We ran G₀W₀@r2SCAN on In3SbTe2 [Immm] and found that its G0W0 band narrowing at the Fermi level (r2SCAN starting point) is 0.00 %, its occupied band width W_occ (G0W0 starting from r²SCAN) is 7.04 eV and its quasiparticle residue ZF at the Fermi surface in G₀W₀ starting from r2SCAN is 0.75.
We ran G₀W₀@r2SCAN on KGa2F6 [F-43m] and found that its G0W0 band narrowing at the Fermi level (r2SCAN starting point) is -4 %, its occupied band width W_occ (G0W0 starting from r²SCAN) is 2.37 eV and its quasiparticle residue ZF at the Fermi surface in G₀W₀ starting from r2SCAN is 0.53.